{"formula": "NbSi2", "sg": "P6222", "case": "vacancy-mediated migration of lanthanum, on Si's site, paired with a vacancy of Si", "xc": "RPBE on r2SCAN geometries", "remark": "the same calculation in r2SCAN missed its lab check", "activation energy of diffusion at a fixed vacancy concentration [eV]": -0.15}
{"formula": "TaN", "sg": "P-6m2", "case": "vacancy-mediated migration of bismuth, on Ta's site, paired with a vacancy of Ta", "xc": "r2SCAN", "remark": "this method missed its lab check; a structure wasn't relaxed in its final electronic state", "activation energy of diffusion at a fixed vacancy concentration [eV]": 3.04}
{"formula": "TaB2", "sg": "P6/mmm", "case": "vacancy-mediated migration of palladium, on Ta's site, paired with a vacancy of Ta", "xc": "PBEsol on r2SCAN geometries", "remark": "the same calculation in r2SCAN missed its lab check", "activation energy of diffusion at a fixed vacancy concentration [eV]": 5.21}
{"formula": "IrAl", "sg": "Pm-3m", "case": "Mo migration by the vacancy mechanism, on Ir's site, paired with a vacancy of Ir", "xc": "PBEsol on r2SCAN geometries", "remark": "the same calculation in r2SCAN missed its lab check; may not be converged with the cell's size; a structure wasn't relaxed in its final electronic state; an upper bound", "activation energy of diffusion at a fixed vacancy concentration [eV]": 5.14}
{"formula": "TaC", "sg": "Fm-3m", "case": "vacancy-mediated migration of tin, on C's site, paired with a vacancy of C", "xc": "PBEsol on r2SCAN geometries", "remark": "the same calculation in r2SCAN missed its lab check", "activation energy of diffusion at a fixed vacancy concentration [eV]": 3.08}
{"formula": "V2AlC", "sg": "P63/mmc", "case": "Cd migration by the vacancy mechanism, on Al's site, paired with a vacancy of Al", "xc": "RPBE on r2SCAN geometries", "remark": "the same calculation in r2SCAN missed its lab check", "activation energy of diffusion at a fixed vacancy concentration [eV]": 0.70}
{"formula": "TiSi", "sg": "Pnma", "case": "vacancy-mediated migration of cadmium, on Si's site, paired with a vacancy of Si, axes b < c < a", "xc": "optB86b-vdW on r2SCAN geometries", "remark": "the same calculation in r2SCAN missed its lab check; an upper bound", "activation energy of diffusion at a fixed vacancy concentration [eV]": 2.84}
{"formula": "ZrSi2", "sg": "Cmcm", "case": "vacancy-mediated migration of iridium, on Si's site, paired with a vacancy of Si, axes c < a < b", "xc": "r2SCAN", "remark": "this method missed its lab check", "activation energy of diffusion at a fixed vacancy concentration [eV]": 1.75}
{"formula": "NbAl3", "sg": "I4/mmm", "case": "Si migration by the vacancy mechanism, on Al's site, paired with a vacancy of Al", "xc": "RPBE on r2SCAN geometries", "remark": "the same calculation in r2SCAN missed its lab check", "activation energy of diffusion at a fixed vacancy concentration [eV]": 0.78}
{"formula": "RhAl", "sg": "Pm-3m", "case": "vacancy-mediated migration of rhenium, on Rh's site, paired with a vacancy of Rh", "xc": "r2SCAN", "remark": "this method missed its lab check", "activation energy of diffusion at a fixed vacancy concentration [eV]": 4.71}
{"formula": "OsAl", "sg": "Pm-3m", "case": "vacancy-mediated migration of silicon, starting from Si on Os's site and a vacancy of Os, whose lowest pair has Si moved to Al's site", "xc": "r2SCAN", "remark": "this method missed its lab check; an upper bound", "activation energy of diffusion at a fixed vacancy concentration [eV]": 1.47}
{"formula": "Ta2N", "sg": "P-31m", "case": "vacancy-mediated migration of zirconium, on Ta's site, paired with a vacancy of Ta", "xc": "r2SCAN", "remark": "this method missed its lab check", "activation energy of diffusion at a fixed vacancy concentration [eV]": 3.63}
{"formula": "TiSi2", "sg": "Cmcm", "case": "vacancy-mediated migration of cobalt, on Ti's site, paired with a vacancy of Ti, axes a < c < b", "xc": "optB86b-vdW on r2SCAN geometries", "remark": "the same calculation in r2SCAN missed its lab check; an upper bound; a lower path may be missing", "activation energy of diffusion at a fixed vacancy concentration [eV]": 3.70}
{"formula": "ZrC", "sg": "Fm-3m", "case": "vacancy-mediated migration of tin, on C's site, paired with a vacancy of C", "xc": "PBEsol on r2SCAN geometries", "remark": "the same calculation in r2SCAN missed its lab check", "activation energy of diffusion at a fixed vacancy concentration [eV]": 2.88}
{"formula": "CoSi2", "sg": "Fm-3m", "case": "vacancy-mediated migration of hafnium, starting from Hf on Co's site and a vacancy of Co, whose lowest pair has Hf moved to Si's site", "xc": "r2SCAN", "remark": "this method missed its lab check; a structure wasn't relaxed in its final electronic state; an upper bound", "activation energy of diffusion at a fixed vacancy concentration [eV]": 1.66}
{"formula": "Ti2AlN", "sg": "P63/mmc", "case": "vacancy-mediated migration of rhodium, on Al's site, paired with a vacancy of Al", "xc": "r2SCAN", "remark": "this method missed its lab check", "activation energy of diffusion at a fixed vacancy concentration [eV]": 0.86}